Within HSE06 on r²SCAN geometries, BAs (F-43m) at a substitutional Ge doping level of 5.7×10²⁰ cm⁻³ (As-site dopant fraction x = 1.56%) (periodic dopants in charge state q = 0, undoped lattice parameters from r2SCAN, w/o SOC) (remark: not checked against measurements) is found to have a scattering potential of the dopant for valence band holes (product of cell volume and r.m.s. matrix element, wave vector change 0.57 Å⁻¹, 0.35 eV from the band edge) of 34 eV Å³.

the P-4m2 phase of InAlP$_{2}$ with magnesium substituted for 6.25% of its indium atoms (6.8×10²⁰ dopants per cm³) (neutral dopants arranged periodically in an ordered alloy, fixed undoped r2SCAN cell, without spin-orbit interaction) was studied in TASK on r²SCAN geometries (remark: not checked against measurements), where its valence band maximum relative to the Fermi level equals 0.203 eV and its height of the conduction-band minimum (CBM) above the Fermi energy equals 2.797 eV.

Within r²SCAN ΔSCF, the chlorine-beryllium pair ($\mathrm{Cl_{O}}$–$\mathrm{Be_{Ga}}$) in monoclinic Ga$_{2}$O$_{3}$ (charge 0, on the Ga site with 4 O at 1.84 to 1.87 Å and the O site with 3 Ga at 1.84 to 1.94 Å, atom: O with 1 Be at 1.63 Å and 3 Ga at 2.04 to 2.06 Å, 1.6 Å from the defect) (remark: such values missed their lab check) is found to have an O 1s core-level shift relative to the same site in the perfect crystal of -0.37 eV, an O 1s core-level shift with respect to the site-averaged pristine bulk value of -0.27 eV, an initial-state contribution to the O 1s core-level shift relative to the same site in the perfect crystal of -0.51 eV and a screening contribution to the O 1s binding-energy shift with respect to the corresponding site in the pristine crystal of 0.14 eV.

The sulfur-lanthanum pair ($\mathrm{S_{O}}$–$\mathrm{La_{Hf}}$) in monoclinic HfO$_{2}$ (space group P2$_{1}$/c, monoclinic) (charge 0, spin 1/2, on the O site with 3 Hf at a mean 2.08 Å, about C1 symmetry, nucleus: Hf with 6 O at 2.05 to 2.20 Å and 1 S at 2.49 Å, 2.49 Å from the atom with the most spin) was studied in HSE06 (remark: this charge is never the stable one), where its integrated spin magnetization in the atom's Voronoi volume equals 0.002 electrons.

Within r2SCAN, an O atom (bonded to 2 In and 2 Ga; 3.57 Å from the defect) at an O vacancy (charge +2; the missing O was bonded to 2 In and 1 Ga; nearest metals Ga at 2.0 Å, In at 2.2 Å, In at 2.6 Å, In at 3.0 Å and Ga at 3.4 Å) in amorphous In-Ga mixed oxide with a molar In-to-Ga ratio of 2:1 (remark: not checked against measurements; a learned potential made the glass; without the cell's charged background, about 0.2 eV higher per unit of positive charge; with the core hole its sign may differ) is found to have an initial-state O 1s core-level binding energy shift relative to the O average in the defect-free film of 0.46 eV and an initial-state O 1s core-level shift (CLS) from the same atom's binding energy in the pristine structure of 0.32 eV.

Within r2SCAN, substitutional Al on the Ru site at the Σ7(321)[$\bar{1}$11] symmetric tilt grain boundary in CsCl-type RuAl (solute coverage 1.0 atoms/nm²) (remark: not checked against measurements) is found to have a segregation energy relative to the equivalent site in bulk RuAl (negative if bound), most stable site of -0.47 eV.

an adlayer of BH on Ir(100) (1.19 nm² cell) was studied in rev-vdW-DF2, where its Φ at 0.8 adsorbates per nm² equals 5.84 eV, its mean atoms-in-molecules (Bader) net charge per adsorbate at 0.8 per square nanometre equals 0.14 e, its Φ at 2.5 adsorbates per nm² equals 5.89 eV, its mean atoms-in-molecules (Bader) net charge per adsorbate at 2.5 per square nanometre equals 0.15 e, its Φ at 5.0 adsorbates per nm² equals 5.95 eV and its mean atoms-in-molecules (Bader) net charge per adsorbate at 5.0 per square nanometre equals 0.16 e.

pyridine adsorbed on fluorinated monoclinic ZrO2(001), with 7.5 bridging F per nm² (molecularly adsorbed at 0.93 per nm²) was studied in RPBE-D3//r²SCAN+rVV10 (remark: not checked against measurements), where its E$_{ad}$ (negative values indicate attraction to the surface) equals -1.24 eV.

An ordered monolayer of the phosphonic acid C12H24F3O3P (R-PO(OH)2 → RPO3H* + ½ H2, R = 12,12,12-trifluorododecyl) on adsorbate-free Rh(111) surface (surface density 4.02 molecules per nm², 1 in each cell) was studied in BEEF-vdW on rev-vdW-DF2 geometries (remark: this kind of calculation missed its lab check; such changes were mostly too negative), where its work function change upon coating equals -0.49 eV.

The reaction OH* + aniline → NHPh* + H2O (surface group's replacement) on hydroxylated (0001) slab of hexagonal La$_{2}$O$_{3}$ bearing 10.0 OH per square nanometer of surface (1.20 nm² surface cell) was studied in r²SCAN+rVV10 (remark: a more strongly bound state lies off this path), where its ZPE shift of the initial-state adsorption energy (before reaction) equals 0.05 eV.

Cerium on the boron site in BN (space group F$\bar{4}$3m, cubic) (using elemental reference phases for the atomic chemical potentials) was studied in HSE06 (remark: not converged with the cell's size; a hybrid suits this metal reservoir poorly; not checked against measurements), where its formation energy (E$_{F}$ = E$_{g}$/2) equals 11.61 eV, its ground-state defect charge for E$_{F}$ − E$_{V}$ = E$_{g}$/2 equals 1 e, its E$_{form}$ at the VBM (q = +1) equals 8.71 eV and its E$_{form}$ at the VBM (q = 0) equals 12.34 eV.

In/1H-WSe$_{2}$ free-standing monolayer with two adjacent top-face Se monovacancies (one In atom) was studied in rev-vdW-DF2 on r²SCAN+rVV10 geometries (remark: the same calculation in r2SCAN+rVV10 missed its lab check), where its energy of the lowest-energy site referenced to the adatom on the pristine sheet equals -1.24 eV.